DFT results

compound & space group & case & functional & remark & result \\
\hline
Fe3PtNi2 & C2/m & - & PET-OMat-S (machine-learned potential) & without LO-TO splitting & highest optical phonon frequency at Γ 260 1/cm \\
BaSrHf2O6 & P4/mmm & +3% biaxial strain parallel to (001) & DFT-PBEsol & - & ΔE vs. the undeformed cell 28.31 meV per atom; mean biaxial stress (tension positive) 10.37 GPa \\
diiron silicide (Fe2Si) & P6_3/mmc & pressurized to 6 GPa & DFT-PBEsol & - & net magnetic moment μ 1.00 μ_B/atom \\
SiGe2Sb4 & P21/m & - & DFT-PBEsol & - & volume 31.9 Å3/atom \\